Computed values

* AlN (wurtzite), Dy content 16.7% of cation sites, stress-free, one quasi-random Al40Dy8N48 cell, single domain: r²SCAN+rVV10 e33^clamped-ion -0.51 C m⁻², e33^int 2.21 C m⁻², clamped-ion elastic stiffness constant c33 411 GPa
* dissociative electron ionisation of an isolated TiF3(NH3) molecule into TiF2(NH3)⁺, atomic fluorine and 2 outgoing electrons: CCSD(T)//ωB97X-D3(BJ) (remark: not checked against measurements) thermochemical threshold at 0 K 12.69 eV
* bare bixbyite In2O3(111), C atom (in C2H3O2; bonded to 2 O and C) of reacted acetic acid (split into C2H3O2 (on In) and H (on O)), coverage 0.56 per nm²: r²SCAN ΔSCF on r²SCAN+rVV10 geometries (remark: not checked against measurements; other products may be lower; less sure, as electrons probably drifted into a level that the hole pulls down) C 1s CLS vs. the C site with 2 O and one C as bonded neighbors in gas-phase AcOH -1.35 eV, final-state contribution to the C 1s core-level shift relative to C bonded to 2 O and C in gas-phase AcOH -2.03 eV
* niobium-doped 2H-MoSe2 (P63/mmc) at a doping level of 3.2×10²⁰ atoms/cm³ (2% Mo-site substitution), bulk layered crystal, periodic array of neutral dopants, at the undoped r2SCAN+rVV10 lattice, no spin-orbit coupling: r²SCAN on r²SCAN+rVV10 geometries (remark: not checked against measurements) VBM position above E_F 0.161 eV, CBM position above E_F 1.139 eV
* pristine NiSi(010) in the Pnma setting with b as the smallest lattice parameter, surface Si atom (bonded to 4 Ni, and to C of the adsorbate; 0.1 Å above the adsorbate-free surface's top heavy atom) beside intact adsorbed CF2, coverage 0.89 per nm²: RPBE ΔSCF on r²SCAN+rVV10 geometries (remark: its lab check passed, but had no case like this; the thin slab distorts; the surface is metastable, as it has a lower form; at best metastable, as a reacted form is lower; a bond of the surface opens) Si 2p3/2 core-level binding energy (CLBE, Fermi-level reference, aligned to one measured peak) 99.22 eV, XPS chemical shift of Si 2p3/2 from the substrate component -0.46 eV
* WSi2, [001]-oriented step edge on the (110) face, C11b structure, unreconstructed, one layer high, from the vicinal (310) surface with terraces 4.5 Å wide: RPBE on rescaled PBEsol geometries (remark: the same calculation in r2SCAN+rVV10 missed its lab check) step formation energy E_step per unit cell along the step 1095 meV, step energy per unit length 138.7 meV/Å
* the gas-phase dissociative ionization e⁻ + Rh(hfac)(cod) → Rh(hfac) + cod⁺ + 2 e⁻, cod: 1,5-cyclooctadiene, hfac: hexafluoroacetylacetonato: ωB97M-V//ωB97X-D3(BJ) (remark: not checked against measurements; a ground state's spin is unsure) thermochemical threshold at 0 K 12.13 eV
* aqueous cleavage of the Si-H bond of Si(AsH2)(SiH3)(OH)-H (a cluster model of silicon with arsenic) by HF, 3 further explicit waters, etchant at 1 mol/L, associative path: ωB97M-V/SMD//B3LYP-D4 (remark: this method missed its lab check) gas-phase electronic energy term in the Gibbs free energy barrier ΔG‡ at 25 °C 13.3 kJ/mol, implicit solvation contribution to the free energy barrier at 25 °C 8.0 kJ/mol, zero-point correction to the Gibbs free energy barrier at 25 °C -3.9 kJ/mol, thermal enthalpy contribution to ΔG‡ at 25 °C 0.6 kJ/mol, contribution of the entropy of activation to ΔG‡ at 25 °C (−TΔS‡) 48.9 kJ/mol
* loss of one H atom from adsorbed PH2 to the surface, forming PH* and H*, on Si-terminated CoSi2(111): rev-vdW-DF2 (remark: this method missed its lab check; the barrier may be too low, as DFT didn't follow the whole path) activation energy (E_a) relative to the adsorbed reactant state 0.49 eV
* B4 ZnO, interstitial Mn (Mn_i), in the growth that favours it most, with chemical potentials relative to the elements of -0.68 eV for Mn: r²SCAN with HSE06 band edges (remark: a lower state may be missing; an unsure finite-size correction; not checked against measurements) formation energy E_f of the defect with charge +4 for a Fermi level at the top of the valence band -2.58 eV, formation energy E_f of the defect with charge +3 for a Fermi level at the top of the valence band -2.42 eV
* gaseous IrH2Cl2, name: dichlorodihydridoiridium: ωB97M-V//ωB97X-D3(BJ) Ir(5d) character of the hole left by vertical ionisation 56 %, Cl(3p) character of the hole left by vertical ionisation 44 %, rms radius of the hole orbital for vertical ionization 1.9 Å
* the reaction TaBr5* + AlI3* → AlBrI3* + TaBr4* on Al-terminated Al3Ta(110): r²SCAN+rVV10//rev-vdW-DF2 (remark: the same calculation in rev-vdW-DF2 missed its lab check; further bonds break past the saddle) activation energy relative to the separately adsorbed reactants 0.94 eV
* reaction Cu(hfac)2* → Cu(CF3C(O)CC(CF3)O)(hfac)* + H* on Al-terminated θ-CuAl2(001) precovered with 0.5 hfac per nm², 1.83 nm² cell, hfac: hexafluoroacetylacetonate: rev-vdW-DF2 (remark: the surface itself rearranges) d(C–H) at the transition state for the bond being cleaved 1.84 Å, magnitude of the TS imaginary frequency with the slab atoms held fixed 1316 cm^-1, q_ads(TS), net Bader charge -6.01 e, change in forward activation energy on including zero-point energy -0.25 eV
* the reaction Rh(EtCp)(cod)(g) + 0.9911 chd(g) → Rh(s) + 2.743 cyclo[C(CHCH3)CHCHCHCH](g) + 1.746 CH4(g), chd: 1,3-cyclohexadiene, cod: 1,5-cyclooctadiene: ωB97M(2) with measured sublimation enthalpies (remark: the same calculation in ωB97M-V missed its lab check) heat of reaction at 298 K (ΔH) 1.58 eV
* monoclinic HfO2 (space group P21/c), Rh on Hf's site, net spin 0 μB at charge -1 and 1 μB at charge -2: r2SCAN (remark: the host also self-traps holes; such values missed their lab check) PL FWHM (0 K, hole capture, initial charge -2) 0.54 eV
* Q³ α-cristobalite SiO2(101) surface (4.9 SiOH nm⁻²), band of the O-Si stretch of SiH3 bonded to O (mixed with the Si-O stretch of O bonded to Hf and Si; symmetric Hf-O stretch of O bonded to Hf and Si; one mode per cell) at the reacting site after the step Hf-O-H* + SiH3(NiPr2) → Hf-O-SiH3* + HNiPr2 (earlier: HfCl4 binds at O-H and loses Cl as HCl, then H2O replaces the grafted group's Cl with OH, releasing HCl (three times)), 1.6 nm² cell: r²SCAN+rVV10 (remark: the product may have lower forms) ⟨d⟩ of the stretching bonds 1.632 Å, longitudinal interatomic force constant (Cartesian IFC) of the bond 25.6 eV/Å², share of the assigned vibration in the band 27 %
* splitting of the Ge-Ge bond by aqueous F⁻ in the Ge(GeH3)2F-GeH3 cluster representing germanium, 3 further explicit waters, etchant at 1 mol/L, associative path: ωB97M-V/SMD//B3LYP-D4 (remark: this method missed its lab check; ωB97M-V's barriers for Ge and SiGe are far above those from measured etch rates) ΔG‡(25 °C, largest rise from reactants or any earlier minimum) 131.0 kJ/mol, log10 k (Eyring, per bond, k in s⁻¹, 25 °C, 1 M etchant) -10.2, log_10 of the second-order transition-state theory rate constant per bond in M⁻¹ s⁻¹ (25 °C, dilute limit) -10.2
* CH3C(CH2)CHC(CH2)CH2* + O* -> CH3C(CH)CHC(CH2)CH2* + OH* on Ru (10-15): harmonic transition-state theory on optB88-vdW//rev-vdW-DF2 (remark: the same calculation in rev-vdW-DF2 missed its lab check on barriers) log10 of the forward reaction rate per site in s⁻¹ at unit coverages and 200 °C -8.7, log10 of the forward reaction rate per site in s⁻¹ at unit coverages and 300 °C -4.9, log10 of the forward reaction rate per site in s⁻¹ at unit coverages and 400 °C -2.3, log₁₀(k_−1/s⁻¹), reverse step, per site with θ = 1 for each reacting adsorbate, T = 300 °C -0.6
* PtCl2(CO)2 + SiH3 → PtCl(CO)2 + SiH3Cl (abstraction, gas phase): transition-state theory with Eckart tunneling on r²SCAN-D4//ωB97X-D3(BJ) (remark: not checked against measurements; in ωB97M-V at 300 °C it's limited by collisions, so only an upper bound; overstated, as the saddle lies below the reactants; strong spin-orbit coupling is left out) log10 rate constant (cm3 molecule-1 s-1, 100 °C, high-P limit) -9.4, log10 rate constant (cm3 molecule-1 s-1, 200 °C, high-P limit) -9.4, log10 rate constant (cm3 molecule-1 s-1, 300 °C, high-P limit) -9.6, log10 rate constant (cm3 molecule-1 s-1, 400 °C, high-P limit) -10.0
* hexagonal TaSi2 (space group P6_222), F substituting for Ta in an off-center position: PBEsol + defect scattering theory (remark: not checked against measurements) Δρ_0,avg/c in the dilute limit 77.0 μΩ cm per at.%
* I adsorbed on the Si-terminated (112) surface of tetragonal MoSi2 with 14.5 preadsorbed O atoms per nm², 1.24 nm² cell: optB88-vdW//rev-vdW-DF2 (remark: the same calculation in rev-vdW-DF2 missed its lab check on clean surfaces; the surface itself rearranges; the layer has a lower arrangement that the search missed; may include a further rebuilding of the surface) adsorption energy E_ads (negative = bound) -2.89 eV, change in E_ads with respect to the pristine surface (positive = less strongly bound) -0.16 eV
* the gas-phase protolysis Rh(acac)(cod) + HCOOH → Rh(HCOO)(cod) + Hacac, Hacac: acetylacetone (enol), acac: acetylacetonate, cod: 1,5-cyclooctadiene: transition-state theory with Eckart tunneling on ωB97M-V//ωB97X-D3(BJ) (remark: this method missed its lab check on rates; overstated, as the saddle lies below the reactants) log10 of the per-collision reaction probability at 100 °C in the high-pressure limit -4.8, log10 of the per-collision reaction probability at 200 °C in the high-pressure limit -4.5, log10 of the per-collision reaction probability at 300 °C in the high-pressure limit -4.7, log10 of the per-collision reaction probability at 400 °C in the high-pressure limit -4.8
* the intermediate in the aqueous oxidation of the Si-Si bond of Si(SiH3)F2-SiH3 (a cluster model of silicon) by ClO⁻, 3 further explicit waters, etchant at 1 mol/L, multistep oxidation; at this point: adduct: B3LYP-D4/C-PCM Si-Si bond distance (bond to the leaving group) 2.377 Å, Si-O bond length (entering group) 1.814 Å, angle between the newly formed bond and the leaving-group bond 84 deg
* diamond cubic Si (space group Fd-3m), N on Si's site next to a vacancy of Si, charge +1, C3v symmetry, atom: the defect's N, with 3 Si as neighbours: r2SCAN highest single-atom vibrational wavenumber with all other atoms frozen 609 cm^-1, Einstein wavenumber along the intermediate principal axis (all other atoms fixed) 608 cm^-1, Einstein wavenumber along the softest principal axis (all other atoms fixed) 340 cm^-1